First-principles data

With WC, we obtain for Ti6Cd2P in P-62m, no. 189 (remark: doubtful: it includes the strain energy of another functional's geometry) a formation enthalpy of -0.32 eV per atom.